Simulation summary

r2SCAN+rVV10 gives AlN:Nd (25 cat%), layered hexagonal structure with the layers fixed flat (fully relaxed, single Al36Nd12N48 SQS) (remark: the same calculation in HSE06 missed its lab check; 4f levels left out) a calculated electronic band gap (counting any defect levels) of 1.75 eV.
HSE06 gives an O vacancy near the interface of amorphous HfO2 on amorphous In2O3 (0.5 Å into the amorphous In2O3 from interface 2, at a site bonded to 1 Hf + 2 In) (remark: one site in one model) a total spin moment in charge state +2 of 0.00 μB and a d_min(Hf-In) across the vacancy, q = +2 of 4.43 Å.
harmonic transition-state theory on r2SCAN+rVV10//rev-vdW-DF2 predicts that the splitting of surface-bound Mo(NH2)I3 into surface-bound Mo(NH2)I2 and one iodine adatom on the (001) face of beta-Mo2N terminated by molybdenum and nitrogen (remark: the same calculation in rev-vdW-DF2 missed its lab check on barriers; the program warned about an electronic state; may include the slab's own magnetism; further bonds break past the saddle) has a 300 °C reverse rate constant per site at unit coverages, log10(k/s⁻¹) of 8.8.
optB86b-vdW gives 2L WS2 (R-type, AbA BcB → AbA CaC sliding) (out-of-plane pressure of 2 GPa, stacking labeled bottom to top, anions in uppercase) (remark: the same calculation in r2SCAN+rVV10 missed its lab check; sensitive to the choice of valence shells) a shear domain wall width (Frenkel-Kontorova model) of 3.23 nm.
optB88-vdW//rev-vdW-DF2 predicts that the Ru(CH3NC(CH3)NCH2) surface species on the (10-15) facet of Ru (remark: the same calculation in rev-vdW-DF2 missed its lab check) has a ΔEf [Ru(s), CH4(g), NH3(g), H2(g) reference] of 2.74 eV.
harmonic transition-state theory on rev-vdW-DF2 predicts that the reaction Ta(NH3)Cp(CO)2* → TaCp(CO)2* + NH3* on N-terminated ε-TaN(10-11) (remark: this method missed its lab check on barriers; a bond is so stretched that an adsorbate may be little more than its pieces; a pose with a barely broken bond is lower; the barrier may be far too high, as the path may not begin at the reactant's lowest pose; only an estimate, as no saddle converged) has a log10(kf/s⁻¹) at 200 °C of 11.2, a log10(kf/s⁻¹) at 300 °C of 11.6 and a log10(kf/s⁻¹) at 400 °C of 12.0.
rev-vdW-DF2//r2SCAN+rVV10 gives N2O adsorbed on the hydroxylated α-Al2O3 (0001) surface (15.3 bridging OH nm⁻²) (intact molecule, surface coverage 0.73 nm^-2) (remark: not checked against measurements) an Ead (negative values indicate attraction to the surface) of -0.29 eV.
CCSD(T)//ωB97X-D3(BJ) gives the process IrOF4(g) + e⁻ → IrOF3(g) + F⁺(g) + 2e⁻ (remark: not checked against measurements; some of this molecule's thresholds have a large triples correction) a thermochemical reaction threshold ΔE(0 K) of 19.75 eV.
LAK predicts that K2Mg5Sn3 (I4/mmm) (at the r2SCAN equilibrium geometry) has a Sharvin conductance per unit area through the (001) plane of 0.0277 ×10¹⁵ S/m², a Sharvin conductance per unit area through the (100) plane of 0.176 ×10¹⁵ S/m², a Sharvin conductance per unit area through the (110) plane of 0.183 ×10¹⁵ S/m², a Sharvin conductance per unit area through the (101) plane of 0.172 ×10¹⁵ S/m² and a Sharvin conductance per unit area through the (111) plane of 0.181 ×10¹⁵ S/m².
HSE06 + Boltzmann transport with a constant relaxation time predicts that Ca2Pd3Sb4 (I4/mmm) (at the r2SCAN equilibrium geometry) (remark: the same calculation in r2SCAN missed its lab check on Hall coefficients for a constant mean free path; a component's sign depends on the scattering that is assumed; may not be converged; so anisotropic that a polycrystal's value can lie far from the mean) has an ordinary low-field Hall coefficient RH for B ∥ a at 295 K (negative for electrons) of 1.07 ×10⁻¹⁰ m³/C, an ordinary weak-field Hall coefficient at 295 K with the field along the c axis (negative for electron-like carriers) of -3.12 ×10⁻¹⁰ m³/C and an orientation-averaged normal Hall coefficient at 295 K (low field, negative for n-type conduction) of -0.322 ×10⁻¹⁰ m³/C.
r2SCAN+rVV10 gives W(CO)6 adsorbed on a bare RuAl(110) slab (intact molecule, surface coverage 1.00 nm^-2) (remark: at best metastable, as a reacted form is lower in r2SCAN+rVV10) a deformation energy of the surface of 0.54 eV, an energy cost of distorting the adsorbate from its free geometry to its adsorbed geometry of 4.57 eV, an interaction energy (E_int) of the distorted fragments, adsorbate and surface of -8.85 eV and a nonlocal correlation contribution to the adsorption energy (dispersion) of -0.96 eV.
HSE06 gives interstitial H next to interstitial O in InGaZnO4 (P2/m) (Ga and Zn ordered in rows, charge 0, spin 1/2, about C1 symmetry, nucleus: H with 1 O at 0.97 Å, part of the defect, 2.7 Å from the atom with the most spin) (remark: this charge is never the stable one) a weakest principal component of the ¹H hyperfine interaction of 6.28 MHz, a ¹H principal hyperfine coupling constant (intermediate in magnitude) of -11.6 MHz and a ¹H A-tensor principal component of greatest magnitude of -22.8 MHz.
PBE0-D3(BJ)//ωB97X-D3(BJ) gives the gas-phase electron–SnH(OH)2 collision process yielding the Sn(OH)2⁺ fragment ion, a neutral H atom and 2 free electrons (remark: not checked against measurements) a thermochemical reaction threshold ΔE(0 K) of 10.25 eV.
PBEsol gives polar orthorhombic (Pca21) ZrO2 with Sc on 6.25% of the cation sites and compensating vacancies on 1.56% of the O sites (clamped to the polar phase's (001) plane at +3% biaxial strain, in its own lowest orientation, one quasi-random Zr30Sc2O63 cell) (remark: not checked against measurements) an energy relative to the polar orthorhombic Pca2_1 film of -21.4 meV per formula unit.
rev-vdW-DF2 gives the reaction SiN(CH3)2* + H* → HN(CH3)2* + Si* on Si-terminated Mo5Si3(110) (remark: the saddle is only one stage's, and another may be higher; DFT didn't follow the whole path) a dTS(N-Si), breaking bond of 1.88 Å, a transition-state N–H distance for the bond being formed of 1.45 Å, an imaginary frequency of the transition state (magnitude, rigid slab) of 1346 cm⁻¹, a total net Bader charge of the adsorbed species in the TS geometry of -0.07 e and a zero-point energy correction to the forward activation energy of -0.07 eV.
r2SCAN with HSE06 band edges predicts that As on Si's site in β-Si3N4 (P63/m) (in the growth that favours it most, with chemical potentials relative to the elements of 0 eV for As and -1.6 eV for Si) (remark: an unsure finite-size correction; not checked against measurements) has a defect formation energy of the -3 charge state for EF at the valence band edge of 17.33 eV.